orthorhombic Fe<sub>7</sub>MnB<sub>4</sub> (space group Cmm2, #35) by DFT (PBE) -> magnetic moment per atom 1.0 μ_B/atom
tetragonal InAgCs<sub>2</sub>I<sub>6</sub> (space group P4/mmm, #123) by DFT (PBEsol) -> near-Fermi-level density of states (DOS, window half-width ≈ 0.2 eV) 0.143 states/eV per atom
tetragonal BiScNa<sub>2</sub>Sb (space group P4/nmm, #129), at 1 GPa by PET-OMAD-S (machine-learned potential) -> V/N 29 A^3/atom
rhombohedral W<sub>6</sub>LiSe<sub>8</sub> (space group R-3, #148) by DFT (PBEsol) -> near-Fermi-level density of states (DOS, window half-width ≈ 0.4 eV) 0.524 states/eV per atom